ordered PbGe4Se1.5S0.5Te3 (Cm) / r2SCAN meta-GGA / electron effective mass 0.28 electron masses
Se3S5 (P1) / DFT-LDA / electron effective mass 0.55 electron masses
TaMoReS6 (Cm) / r2SCAN+D3(BJ) / electron effective mass 0.87 electron masses
InGaTeS (Pm) / r2SCAN meta-GGA / electron effective mass 0.17 electron masses
B4As3P (P6_3mc) / r2SCAN+D4 / electron effective mass 0.31 electron masses
CuAg5As2S8 (C2) / WC / electron effective mass 0.09 electron masses
K4InBr2Cl3 (C2/m) / GGA-PBEsol (remark: doubtful) / electron effective mass 0.63 electron masses
Ac2S2Te (P-3m1) / GGA-PBEsol (remark: doubtful) / electron effective mass 0.56 electron masses